Calculated properties

formula & system & functional & remark & initial-state Ga 1s core-level binding energy shift relative to the Ga average in the defect-free film [eV] & initial-state Ga 1s core-level binding energy shift relative to the same atom in the defect-free structure [eV] \\
\hline
amorphous Ga-Zn oxide (Ga:Zn = 2:1) & Ga atom (bonded to 4 O; 2.36 Å from the defect) at interstitial H (charge +1; as a hydroxyl; nearest metals Zn at 2.3 Å, Ga at 2.4 Å, Zn at 2.6 Å, Zn at 2.8 Å and Ga at 3.1 Å) & DFT-r2SCAN & not checked against measurements; a learned potential made the glass; without the cell's charged background, about 0.2 eV higher per unit of positive charge; with the core hole its sign may differ & 0.08 & 0.25 \\
amorphous InGaZnO4 of low density (5.53 g/cm³) & Ga atom (bonded to 4 O; 3.18 Å from the defect) at interstitial H (charge -1; as H on metal; nearest metals Zn at 1.6 Å, Zn at 2.0 Å, Zn at 2.6 Å, Ga at 3.1 Å and Ga at 3.2 Å) & DFT-r2SCAN & not checked against measurements; a learned potential made the glass; usually not the lowest form at this charge; without the cell's charged background, about 0.2 eV higher per unit of positive charge; with the core hole its sign may differ & -0.16 & -0.11 \\